DFT results

| Formula | Space group | System | Functional | Remark | Formation energy [eV] |
|---|---|---|---|---|---|
| Ti3IrSi4 | Pm | neutral Si vacancy (site 4 of 4), 32-atom cell, from the pure elements | r2SCAN meta-GGA | - | 1.55 |
| HfC (hafnium carbide) | I4/mmm | neutral missing C atom (V$_{\mathrm{C}}$), (001) biaxial strain ε = -0.8%, 32-atom cell, C-rich limit | GGA-PBE | - | 1.33 |
| ordered Ga$_{0.5}$Al$_{0.5}$P | P$\bar{4}$m2 | neutral Al-on-Ga antisite (Al$_{\mathrm{Ga}}$), 32 atoms per supercell, pure elements as reference | revPBE+D3(BJ) | doubtful: it includes the strain energy of another functional's geometry | -0.29 |
| In5PAs2Sb2 | Cm | neutral Sb-on-As antisite (site 2 of 2), 30-atom cell, from the pure elements | GGA-PBEsol | - | 0.33 |
| Na$_2$FBr | R$\bar{3}$m | neutral missing Na atom (V$_{\mathrm{Na}}$), 52 atoms per supercell, pure elements as reference | r2SCAN meta-GGA | - | 3.78 |
| SnSSe | P21/m | neutral Se interstitial, under +1.6% of biaxial strain in the (100) plane ({0001} on the underlying hexagonal axes), 24-atom cell, from the pure elements | SevenNet-0+D3(BJ) (machine-learned potential) | - | 0.81 |
| Fe$_3$AlH | Pm$\bar{3}$m | neutral missing H atom (V$_{\mathrm{H}}$), 40 atoms per supercell, pure elements as reference | MACE-MPA-0 (machine-learned potential) | - | 0.24 |
| SnWS$_2$TeSe | P3m1 | neutral Te-on-Se antisite (Te$_{\mathrm{Se}}$), 24 atoms per supercell, pure elements as reference | rev-vdW-DF2 | doubtful: it includes the strain energy of another functional's geometry | 0.38 |
| ScIn$_2$AlO$_6$ | R3 | neutral missing In atom (V$_{\mathrm{In}}$) (site 2 of 2), 40 atoms per supercell, pure elements as reference | GGA-PBEsol | - | 8.16 |
| Pt$_3$Se$_4$Te$_2$ | P$\bar{3}$m1 | neutral Te interstitial (Te$_{\mathrm{i}}$), 36 atoms per supercell, pure elements as reference | vdW-DF2 | doubtful: it includes the strain energy of another functional's geometry | 7.63 |
| HgGeSb$_2$Te$_5$ | P3m1 | neutral interstitial O atom (O$_{\mathrm{i}}$), 36 atoms per supercell, pure elements as reference | MACE-MPA-0 (machine-learned potential) | doubtful: it includes the strain energy of another functional's geometry | -0.70 |
| CuGaSSe | I2$_1$2$_1$2$_1$ | neutral missing Se atom (V$_{\mathrm{Se}}$), 32 atoms per supercell, pure elements as reference | PET-MAD-S 1.6+D3(BJ) (machine-learned potential) | - | 2.79 |
| Ni$_3$Sn | Pmmn | neutral missing Ni atom (V$_{\mathrm{Ni}}$) (site 1 of 2), 32-site supercell, μ_Sn at the Sn-rich limit | r2SCAN meta-GGA | doubtful: it includes the strain energy of another functional's geometry | 0.48 |
| Mg$_2$Pb$_3$SnS$_6$ | P3m1 | neutral S interstitial (S$_{\mathrm{i}}$), 36 atoms per supercell, pure elements as reference | GGA-PBEsol | - | 1.12 |
| Si$_2$CGe | Pmm2 | neutral missing Ge atom (V$_{\mathrm{Ge}}$) (site 3 of 3), 32 atoms per supercell, pure elements as reference | PET-OMat-S (machine-learned potential) | - | 1.23 |
| Li2NbSbO6 | R3 | neutral Li-on-Nb antisite, 40-atom cell, from the pure elements | GGA-PBE | - | 11.65 |
| ordered In$_{0.5}$Ga$_{0.25}$Al$_{0.25}$N | I$\bar{4}$ | neutral Al-on-In antisite (Al$_{\mathrm{In}}$) (site 2 of 2), 32 atoms per supercell, pure elements as reference | GGA-PBEsol | - | -2.51 |
| BaSr$_2$Ti$_3$O$_9$ | P4/mmm | neutral missing Ti atom (V$_{\mathrm{Ti}}$) (site 1 of 2), 30 atoms per supercell, pure elements as reference | SevenNet-l3i5 (machine-learned potential) | doubtful: the cell's symmetry or starting geometry may have kept it from a lower structure | 14.53 |
| LiGa | Fd-3m | neutral Li vacancy, 32-atom cell, Li-rich | r2SCAN meta-GGA | doubtful | -0.21 |
| ordered Cd$_{0.5}$Zn$_{0.5}$O | Cm | neutral Cd-on-Zn antisite (Cd$_{\mathrm{Zn}}$) (site 2 of 3), 36 atoms per supercell, pure elements as reference | SevenNet-0 (machine-learned potential) | - | 0.92 |
| FePTe$_3$ | - | neutral P-on-Te antisite (P$_{\mathrm{Te}}$) in a sheet, 30 atoms per supercell, pure elements as reference | GGA-PBE | - | -0.02 |
| RuGe | Pm$\bar{3}$m | neutral Ru-on-Ge antisite (Ru$_{\mathrm{Ge}}$), 32-site supercell, μ_Ru at the Ru-rich limit | GGA-PBEsol | doubtful | 1.60 |
| CdAs2O6 | P-31m | neutral O interstitial, 27-atom cell, from the pure elements | MACE-MPA-0 (machine-learned potential) | - | 2.33 |
| Ge7S2SeTe4 | Cm | neutral Ge vacancy (site 6 of 7), 42-atom cell, from the pure elements | PET-OMat-S (machine-learned potential) | - | 0.03 |